- Mo(110), with half a layer of O in threefold hollows (2×1), surface Mo atom (bonded to O and 10 Mo, and to O of the adsorbate; 1.2 Å below the adsorbate-free surface's top heavy atom; one of 2 alike) beside intact adsorbed MoOCl4, coverage 0.89 per nm²: r2SCAN+rVV10 (remark: partly dissociated, with a bond stretched by over 18%; at best metastable, as a reacted form is lower) bond length Mo-O 2.11 Å, shortest bond length Mo-Mo 2.65 Å, longest bond length Mo-Mo 3.15 Å, bond length Mo-O (to the adsorbate) 2.05 Å